Calculated properties

Task: estimate the r2SCAN result for Cu5Ni6Ta(001) in P2/m, monoclinic (6.1 Å slab) (remark: doubtful).
Answer: density of states within about 0.2 eV of the Fermi level 0.595 states/eV per atom

Q: What does PET-OMat-S (machine-learned potential) give for YGeS(101) in P4/nmm, tetragonal (10.3 Å slab)?
A: The surface energy is 0.84 J/m².

Task: estimate the WC result for Se substituting for Sb (next to 4 Al) in GaAl3Sb4 in Amm2 (1 in 16) (remark: doubtful: it includes the strain energy of another functional's geometry).
Answer: substitution energy -0.16 eV

Q: What does PBEsol give for Ga6NiCo5 in Cmmm, orthorhombic (remark: without LO-TO splitting)?
A: The highest zone-center phonon is 272 cm⁻¹.

Q: What does r2SCAN give for CaCs2I4(100) in I4/mmm, tetragonal (15.1 Å slab)?
A: The electron affinity is 1.50 eV.

Q: What does r2SCAN+SOC give for the (0001) surface of SmOF in R-3m (6.4 Å film)?
A: The work function is 5.02 eV.

Task: estimate the r2SCAN+D3(BJ) result for a neutral In interstitial in In3Al5N6P2 in P3m1 (64-atom cell).
Answer: density of states within about 0.4 eV of the Fermi level 0.049 states/eV per atom

Task: estimate the r2SCAN+D3(BJ) result for Sn3S4Te2 in C2/m, monoclinic.
Answer: formation energy -0.40 eV per atom

Q: What does r2SCAN give for the (100) surface of Mg2Cd3Se2Te3 in Imm2 (4.5 Å film)?
A: The calculated band gap is 2.38 eV.

Q: What does PBEsol give for a neutral Nb vacancy (next to 4 As and 2 P) in Nb2AsP in Pc (32-atom cell, from the pure elements)?
A: The formation energy is 4.02 eV.

Task: estimate the r2SCAN+D3(BJ) result for the Al_i (q = 0) defect in Sn3Al2Zn3N8 in P-4, tetragonal (32-atom cell, μi = μi(pure element)).
Answer: formation energy 3.43 eV

Q: What does PBEsol give for the V_Pt (q = 0) defect (next to 10 Pt and 2 Te) in Pt8Te in I4/mmm, tetragonal (supercell size: 27 atoms)?
A: The density of states within about 0.4 eV of the Fermi level is 0.889 states/eV per atom.

Task: estimate the LDA result for Li3Co2Ti2Hf in Ama2, orthorhombic.
Answer: density of states within about 0.4 eV of the Fermi level 0.802 states/eV per atom

Q: What does r2SCAN give for TaRh in P4/nmm?
A: The density of states within about 0.4 eV of the Fermi level is 0.818 states/eV per atom.

Q: What does LDA give for InCo2Nb2(100) in P4/mbm, tetragonal (3.5 Å slab) (remark: doubtful)?
A: The work function is 4.42 eV.

Task: estimate the HSEsol result for Cd2SPo(110) in I-42d, tetragonal (8.9 Å slab).
Answer: calculated band gap 1.78 eV